Simulation summary

PdCa₂O₂Cl₂ (No. 139) | DFT-PBE | formation energy from the elements -2.00 eV per atom
cobalt platinum vanadium germanide (Co₂Pt₂VGe) (No. 187) | DFT-PBE (remark: doubtful: it includes the strain energy of another functional's geometry) | formation energy from the elements -0.13 eV per atom
intermetallic Fe₂CuPt₃Ni₂ (No. 47) | rVV10 (remark: not the ground state; doubtful: it includes the strain energy of another functional's geometry) | formation energy from the elements -0.07 eV per atom
indium gallium oxide (InGaO₃) (No. 194) | DFT (r2SCAN) | formation energy from the elements -1.97 eV per atom
Sn₄S₅Se₃ (No. 6), ordered Pm structure with 50% unlike-atom pairs | PBE+D3(BJ) | formation energy from the elements -0.46 eV per atom
tantalum vanadium oxide (TaVO₅) (No. 107) | DFT (r2SCAN) | formation energy from the elements -2.56 eV per atom
HfZrN2 (P-6m2) | PET-OMat-S (machine-learned potential) | formation energy from the elements -1.77 eV per atom
copper scandium fluoride (CuScF₄) (No. 166) | DFT-PBEsol | formation energy from the elements -2.78 eV per atom
CdZn2O3 (P63mc) | DFT-PBEsol | formation energy from the elements -1.32 eV per atom
intermetallic NiMo (No. 10) | DFT-PBE | formation energy from the elements 0.05 eV per atom
lead tin titanium oxide (PbSnTi₂O₆) (No. 123) | SevenNet-0 (machine-learned potential) | formation energy from the elements -2.27 eV per atom
Sn4SSe3 (Pmm2) | PET-OMAD-S (machine-learned potential) (remark: doubtful: it includes the strain energy of another functional's geometry) | formation energy from the elements -0.44 eV per atom
InB₂N₃ (No. 36) | DFT-PBE (remark: doubtful: it includes the strain energy of another functional's geometry) | formation energy from the elements -0.46 eV per atom
intermetallic BaLi₂ (No. 191) | PBE+D3 | formation energy from the elements 0.02 eV per atom
MnCsAs₂Te₇ (No. 5) | vdW-DF-C09 (remark: doubtful: it includes the strain energy of another functional's geometry) | formation energy from the elements -0.01 eV per atom
Sr₆CN₂S (No. 123) | DFT-PBEsol | formation energy from the elements -0.36 eV per atom